Simulation summary

gas-phase reaction Ru(C2H5)Cp(CO) + SiH3OH → RuH(OSiH3)(C2H5)Cp(CO), second reactant: a molecular model of a lone silanol, in its smallest model; surface modeled: silica | r2SCAN-D4//ωB97X-D3(BJ) (remark: not checked against measurements; a species has a lower, rearranged form) | enthalpy change of the reaction at 298 K 16.8 kJ/mol
HCl on p(2×2)-O/Ir(111), 0.25 ML O in fcc hollows, 0.98 intact molecules per nm² | vdW-DF2 (remark: not checked against measurements; at best metastable, as a reacted form is lower in r2SCAN+rVV10) | energy of adsorption, negative when adsorption is favorable -0.30 eV
wurtzite AlN containing 37.5 at.% scandium relative to total cations, fully relaxed, single Al30Sc18N48 SQS | DFT (LDA) | longitudinal wave velocity along the c axis at constant electric displacement 8.25 km/s
SiH3SiH2* on O-precovered Ru(0001), 5.9 O nm⁻², slab cell with a surface area of 1.02 nm² | RPBE//rev-vdW-DF2 (remark: the same calculation in rev-vdW-DF2 missed its lab check on clean surfaces; an adsorbate has partly split) | E_form using SiH4 gas and H2 gas as references -2.22 eV
Nb [Im-3m], in shear on (123) along [11-1], other stresses relaxed | DFT-r2SCAN (remark: the structure may change to another form before the highest stress) | energy increase ΔE relative to the unsheared crystal at 1.92% shear strain 0.5 meV atom⁻¹ | energy increase ΔE relative to the unsheared crystal at 2.4% shear strain 0.7 meV atom⁻¹ | energy increase ΔE relative to the unsheared crystal at 3.5% shear strain 1.3 meV atom⁻¹ | energy increase ΔE relative to the unsheared crystal at 7% shear strain 6.7 meV atom⁻¹ | energy increase ΔE relative to the unsheared crystal at 10.5% shear strain 16.7 meV atom⁻¹ | energy increase ΔE relative to the unsheared crystal at 14% shear strain 32.1 meV atom⁻¹
β-Si3N4 [P63/m, No. 176], O on the N site, charge -2, spin 1/2, on the N site with 3 Si at a mean 1.74 Å, about C1 symmetry, nucleus: Si with 1 O at 1.68 Å and 3 N at 1.79 to 1.83 Å, 2.92 Å from the atom with the most spin | DFT-HSE06 (remark: this charge is never the stable one) | atomic spin population (Voronoi partitioning) 0.172 electrons | s contribution to the site's PAW-sphere spin magnetisation 0.033 electrons | p-projected spin magnetization within the atom's PAW sphere 0.049 electrons | d-orbital spin population in the atom's PAW sphere 0.013 electrons
corundum-type Ga2O3, Na on the Ga site | DD-RSH-CAM | closest sodium–oxygen distance, charge state +1 2.06 Å | off-centre displacement of the Na atom at charge +1 0.32 Å | closest sodium–oxygen distance, charge state 0 2.02 Å | off-centre displacement of the Na atom at charge 0 0.26 Å | closest sodium–oxygen distance, charge state -1 2.10 Å | off-centre displacement of the Na atom at charge -1 0.09 Å
antiperovskite SnSc3C, after r2SCAN structural relaxation | DFT-r2SCAN | ballistic conductance per unit area across the (001) plane 0.408 ×10¹⁵ S/m² | ballistic conductance per unit area across the (110) plane 0.363 ×10¹⁵ S/m² | ballistic conductance per unit area across the (111) plane 0.364 ×10¹⁵ S/m²
AlNi [Pm-3m, No. 221], freestanding 1.29-nm-thick (100)-oriented thin film, 9 atomic layers, Al-terminated on both sides, T = 300 K, transport along [011] | DFT-r2SCAN (remark: not checked against measurements) | ballistic conductance per unit width 15.7 G₀/nm | ballistic conductance per unit cross-sectional area 0.946 ×10¹⁵ S/m² | ballistic conductance per unit area relative to bulk 0.920 | fraction of bulk conductivity at the same constant scattering time 0.956
Mo(HF)(NH)F2 on β-Mo2N(001) with both Mo and N atoms in the terminating layer | optB88-vdW//rev-vdW-DF2 (remark: the same calculation in rev-vdW-DF2 missed its lab check; some starts fell apart, so it may be short-lived) | formation energy relative to Mo(s), HF(g), NH3(g) and H2(g) -3.20 eV
LuAl2 [Fd-3m, No. 227], antisite Lu on the Al sublattice | r2SCAN + dilute-defect thermodynamics with r2SCAN vibrations (remark: not checked against measurements) | log₁₀ of the thermal-equilibrium defect concentration per lattice site at 400 °C at exact stoichiometry -11.7 | base-10 logarithm of the equilibrium number of defects per lattice site at 400 °C in off-stoichiometric material with 0.2 at.% excess aluminum -20.7 | base-10 logarithm of the equilibrium number of defects per lattice site at 400 °C in off-stoichiometric material with 0.2 at.% excess lutetium -2.7
a vacancy of W in free-standing monolayer WSi2N4 | DFT-HSE06 (remark: a further charge may be stable) | favored charge state with the Fermi energy at the gap centre -1 e | q_max (stable charge states) 0.00 e | most negative stable charge state -2 e